Calculated properties

We ran r²SCAN+rVV10 on F₂ over a complete fcc-hollow H adlayer on Ru(0001) (coverage 0.99 per nm², reacted: split into HF (with H from the surface, unbound) and F (on Ru), 1 F-F bond opened) and found that its shortest bond from adsorbate F to surface Ru is 2.27 Å and its shortest bond from adsorbate F to surface H is 0.94 Å.
We ran LC-ωPBE on a silicon dangling bond back-bonded to three silicon atoms near the interface of HfO₂ with Si(001) (0.7 Å into the Si from interface 2, the lower (001) face of Si against HfO2, total charge 0, reaction: Si• + H2O → Si-OH + H) (remark: one path at one site in one model; the molecule starts bonded to another atom; the released atom ends up bonded, not free; an end point may not be fully relaxed; the path dips below its end; not checked against measurements) and found that its reaction energy (final less initial state) is -0.32 eV.
When a periodically ordered alloy containing 1 Y_Al per 6 Al lattice sites in aluminum nitride (P6₃mc, No. 186) (wurtzite phase, neutral Al₅YN₆ cell with P31m symmetry, under uniaxial tensile stress in the [0001] direction) is calculated with GGA-PBEsol (remark: not checked against measurements; earlier instabilities weren't tested), the ideal tensile strength (first peak of the true stress) is 31.9 GPa, the engineering tensile strain at the peak stress is 15.6 % and the change in the ideal tensile strength from the pure host's is -22.3 %.
When the band of the antisymmetric Mo-Cl stretch of Cl bonded to Mo (the higher in wavenumber of 2 such; one mode per cell) at the reacting site after the step Si-H* + MoCl5 → Si-MoCl4* + HCl on Si(100)-(2×1):H with one H bonded to each Si of every dimer (computational cell 1.2 nm² in area) is calculated with GGA-PBEsol (remark: the product may have lower forms), the mean length of the stretching bonds is 2.231 Å.
We ran r2SCAN meta-GGA on the 30° Shockley partial in BAs (F-43m) (Burgers vector 1/6⟨112⟩, line along ⟨110⟩, glide plane (111), core structure: glide set, with its core atoms paired along the line, dipole array with cores 16 Å apart) (remark: not checked against measurements) and found that its smallest bond angle (at the As core) is 93 degrees, its largest bond angle (at the As core) is 125 degrees, its lowest change in an atom's Voronoi volume from the bulk (at the As core) is -4.6 % and its highest change in an atom's Voronoi volume from the bulk (at the As core) is 12.8 %.
When an m-HfO₂ (110) slab in vacuum (P21/c, 8 cation layers) (3 H₂O adsorbed on each surface per 38 Å² cell) is calculated with PBEsol on r²SCAN+rVV10 geometries (remark: not checked against measurements; sensitive to the arrangement of H), the magnitude of the difference between its faces' vacuum levels is 0.01 eV.
We ran RPBE//r²SCAN+rVV10 on the reaction SiH4(g) → SiH3* + H* (dissociative adsorption; SiH3 goes to the C atom and H to the Si atom) at an atom of a step's edge and a top atom bonded to it (bare C and bare Si) on otherwise hydrogen-terminated 4H-SiC(0001) surface with steps one bilayer high (slab model with a 2.62 nm² lateral cell) (remark: r2SCAN+rVV10 missed its lab check on barriers) and found that its activation barrier (from the adsorbed state) is 0.27 eV, its transition-state energy (relative to the separated reactants) is 0.28 eV and its reverse barrier is 2.07 eV.
We ran RPBE//rev-vdW-DF2 on the Rh(CH₃)Cl₂* fragmentation step giving RhCl₂* + CH₃* on a RhAl(110) slab with an Al/Rh mixed termination and found that its activation barrier from the adsorbed reactant is 0.88 eV.